Calculated properties

the encounter complex for gas-phase conversion of SnCl₂ and Al(CH₃)₃ into Sn(CH₃)Cl and Al(CH₃)₂Cl by ligand exchange (spin singlet) was studied in ωB97M-V//ωB97X-D3(BJ) (remark: not checked against measurements), where its enthalpy relative to the separated reactants at 298 K equals -15.1 kJ/mol. Within LAK, La-for-Hf substitution in a monoclinic HfO₂(001) stack with TaC(001) electrodes on both sides (2.6 Å from the outermost atomic plane of the electrode at interface 1, coordinated by 1 C and 5 O, 7.5×10¹³ cm⁻²) (remark: one site in one model; includes another atom's leaving its site; not checked against measurements) is found to have an E_form at the electrode EF vs. dhcp La and hcp Hf of -0.47 eV. H2O adsorbed on a full inhibitor layer of butanethiol (bound by BuSH + OH* → C4H9S* + H2O; 4.1 per nm²) on amorphous WO₃ surface bearing 4.1 OH groups per square nanometer, a model of the native oxide on W metal (surface cell area 1.46 nm²) was studied in transition-state theory on optB88-vdW//r²SCAN+rVV10 (remark: r2SCAN+rVV10 missed its lab check on layers' densities and losses; one patch of a glass that a learned potential made), where its Arrhenius Ea for molecular desorption at 250 °C equals 0.44 eV, its log10 of the molecular desorption rate constant in s⁻¹ at 150 °C equals 9.5, its log10 of the molecular desorption rate constant in s⁻¹ at 250 °C equals 10.5, its log10 of the molecular desorption rate constant in s⁻¹ at 350 °C equals 11.2 and its log10 of the molecular desorption rate constant in s⁻¹ at 450 °C equals 11.7. the ionizing collision of an electron with a free PH₂Br molecule producing PH₂ + Br⁺ + 2e was studied in PBE0-D3(BJ)//ωB97X-D3(BJ) (remark: not checked against measurements), where its thermodynamic energy threshold E_thr at 0 K equals 14.49 eV.